First-principles data

Compound	Space group	Case	Functional	Remark	Result
rhombohedral double perovskite Ba2BiTaO6	-	-3% biaxial strain in the (0001) plane, other dimensions held	PET-MAD-S 1.6 (machine-learned potential)	-	E_strained − E_unstrained 30.16 meV per atom; average of the two in-plane principal stresses (tension taken as positive) -10.93 GPa
tetragonal SrNb2O6 (strontium metaniobate)	#123	+0.75% biaxial strain in the (001) plane	GGA-PBEsol	-	E_strained − E_unstrained 1.740 meV per atom; average of the two in-plane principal stresses (tension taken as positive) 3.020 GPa
HfMoN2	P-3m1	+2% biaxial strain in the (0001) plane, other dimensions held	PET-OMat-S (machine-learned potential)	-	E_strained − E_unstrained 13.63 meV per atom; average of the two in-plane principal stresses (tension taken as positive) 9.415 GPa
ordered W0.5Mo0.5Te2	-	2D form, +2% uniaxial strain along a shortest lattice vector, other dimensions held	GGA-PBE	doubtful: it includes the strain energy of another functional's geometry	E_strained − E_unstrained -4.984 meV per atom
delafossite copper indium oxide	#166	+0.5% biaxial strain in the (10-10) plane	GGA-PBEsol	-	E_strained − E_unstrained 0.539 meV per atom; average of the two in-plane principal stresses (tension taken as positive) 1.327 GPa
Fe4PtPdNi2	Pmm2	-4.5% biaxial strain in the (100) plane, other dimensions held	EAM (force field)	-	E_strained − E_unstrained 56.42 meV per atom; average of the two in-plane principal stresses (tension taken as positive) -18.80 GPa
anosovite-type tantalum(V) nitride	-	-1% biaxial strain in the (001) plane	PET-MAD-S 1.6+D3(BJ) (machine-learned potential)	-	E_strained − E_unstrained 3.761 meV per atom; average of the two in-plane principal stresses (tension taken as positive) -4.786 GPa
rhombohedral Ba6In5N	#167	-1.2% biaxial strain in the (11-20) plane	GGA-PBE	-	E_strained − E_unstrained 1.632 meV per atom; average of the two in-plane principal stresses (tension taken as positive) -0.533 GPa
orthorhombic Ga2AlP3	#44	+6.75% shear strain between [001] and [100]	PET-OMAD-S (machine-learned potential)	-	E_strained − E_unstrained 16.56 meV per atom; shearing stress (τ) 3.877 GPa
hexagonal ordered Ta0.5Nb0.5C	#174	+3% biaxial strain in the (0001) plane, other dimensions held	SevenNet-0 (machine-learned potential)	-	E_strained − E_unstrained 41.18 meV per atom; average of the two in-plane principal stresses (tension taken as positive) 16.74 GPa
rhombohedral ZrGeO4 (zirconium germanate)	#166	+1.2% shear strain between [1-100] and [0001]	rigid-ion Morse (force field)	-	E_strained − E_unstrained 0.155 meV per atom; shearing stress (τ) 0.156 GPa
ordered InSe0.5S0.5	-	2D form, -2% biaxial strain in its plane	SevenNet-0 (machine-learned potential)	-	E_strained − E_unstrained 6.506 meV per atom; mean in-plane 2D stress (positive = tensile) -1.600 N/m
monoclinic Cu2PdSn	#11	+1% biaxial strain in the (001) plane	PET-OMAD-S (machine-learned potential)	-	E_strained − E_unstrained 1.379 meV per atom; average of the two in-plane principal stresses (tension taken as positive) 1.520 GPa
B1 magnesium sulfide	-	+3% biaxial strain in the (001) plane	MACE-MPA-0 (machine-learned potential)	-	E_strained − E_unstrained 12.55 meV per atom; average of the two in-plane principal stresses (tension taken as positive) 3.528 GPa
tetragonal ordered KAgSe0.5Te0.5	#99	+2.4% uniaxial strain along [001], other dimensions held	GGA-PBE	-	E_strained − E_unstrained 1.780 meV per atom; uniaxial stress (tension positive) 0.752 GPa
epsilon-iron monosilicide	-	+2% biaxial strain in the (111) plane, other dimensions held	GGA-PBEsol	-	E_strained − E_unstrained 14.47 meV per atom; average of the two in-plane principal stresses (tension taken as positive) 10.45 GPa
wurtzite aluminum antimonide	-	+4.5% shear strain between [1-100] and [0001]	CHGNet 0.3.0 (machine-learned potential)	-	E_strained − E_unstrained 0.794 meV per atom; shearing stress (τ) 0.202 GPa
monoclinic CoPdSi2	#4	+3% uniaxial strain along [010], other dimensions held	PET-OMat-S (machine-learned potential)	-	E_strained − E_unstrained 7.659 meV per atom; uniaxial stress (tension positive) 6.040 GPa
tetragonal ordered AlP0.5As0.5	#115	+2% uniaxial strain along [110]	r2SCAN+rVV10	-	E_strained − E_unstrained 2.362 meV per atom; uniaxial stress (tension positive) 1.812 GPa
Ga2NP	P3m1	-1% biaxial strain in the (0001) plane	PET-OMAD-S (machine-learned potential)	-	E_strained − E_unstrained 2.171 meV per atom; average of the two in-plane principal stresses (tension taken as positive) -2.180 GPa
ZnSe (zinc selenide)	-	-1% biaxial strain in the (001) plane	RPBE+D3	-	E_strained − E_unstrained 1.182 meV per atom; average of the two in-plane principal stresses (tension taken as positive) -0.702 GPa
tetragonal ordered Sr0.5Ba0.5ZrO3	#123	+1.5% uniaxial strain along [100]	PET-OMAD-S+D3(BJ) (machine-learned potential)	-	E_strained − E_unstrained 2.849 meV per atom; uniaxial stress (tension positive) 4.234 GPa
hexagonal Zr2TiC	#194	-1.6% biaxial strain in the (0001) plane	PET-OMat-S (machine-learned potential)	-	E_strained − E_unstrained 7.717 meV per atom; average of the two in-plane principal stresses (tension taken as positive) -4.504 GPa
In3GaSe4	P3m1	-0.5% biaxial strain in the (0001) plane	PET-MAD-S 1.6+D3(BJ) (machine-learned potential)	-	E_strained − E_unstrained 0.402 meV per atom; average of the two in-plane principal stresses (tension taken as positive) -0.462 GPa